Calculations on Hf6NbCr2In3 (Cmmm) with vdW-DF-C09 (remark: doubtful: it includes the strain energy of another functional's geometry) yield a mixing energy relative to Hf₂CrIn and Hf₂NbIn in the P4/mmm structure of 17.56 meV per atom.